First-principles data

The reaction MoO2Cl2 → MoO2Cl* + Cl* at a full inhibitor layer of butanethiol (bound by BuSH → C4H9S* + ½ H2; 5.6 per nm²) on bare Cu(110) surface (at a gas pressure of 10 Pa, in a 1.08 nm² simulation cell) was studied in transition-state theory on optB88-vdW//r2SCAN+rVV10 (remark: not checked against measurements; from a constrained structure, not a true saddle; the inhibitors move aside, over an unknown barrier; the top may be a constrained point on the way into the layer; with estimated vibrations), where its Arrhenius parameter E_a for the rate constant from the adsorbed state at 400 °C equals 2.23 eV, its decadic logarithm of the rate coefficient in s⁻¹ for reaction out of the adsorbed state at 400 °C equals -4.5, its decadic logarithm of the reverse reaction rate constant, k in s⁻¹, at 400 °C equals -0.1 and its log10 of the site-normalised forward rate (s⁻¹) at 400 °C, reverse step neglected equals -14.1.